DFT results

Compound  Case  Theory  Remark  ΔWF upon coating [eV]
bare Cu(111)  ordered monolayer of the thiol C12H26S (R-SH → RS* + ½ H2, R = dodecyl), 5.21 molecules per nm², 2 per cell  rev-vdW-DF2  this kind of calculation missed its lab check; without the metal adatoms that real thiolates bind; such changes were mostly too negative  -1.44